Compound	Symmetry	System	Theory	Net magnetic moment [μB per atom]
tetragonal Fe$_{2}$NiSn intermetallic	#123	lattice parameters set to Ir$_{2}$NiSn values	GGA-PBEsol	1.3